Computed values

Crystal	Case	Theory	Remark	Result
a bilayer of MoSiGeN4 (N-Si-N-Mo-N-Ge-N from the bottom) on WSi2N4 midway between AbBcBbA BcCaCcB and AbBcBbA CaAbAaC stacking	sites lettered from the bottom, anions in capitals, strained to a common lattice	HSE06-D3(BJ) on r²SCAN+rVV10 geometries	not checked against measurements; sensitive to the layer spacing, which this method didn't relax	energy vs. the AbBcBbA BcCaCcB stacking 18.62 meV per unit cell
parallel WSi$_{2}$N$_{4}$ bilayer with the top layer displaced halfway from AbBcBbA BcCaCcB to AbBcBbA CaAbAaC registry	under +4% biaxial strain, stacking listed bottom to top, anions in uppercase	optB86b-vdW	not checked against measurements	energy vs. the AbBcBbA BcCaCcB stacking 16.63 meV per unit cell; interlayer distance between facing atomic planes 3.065 angstrom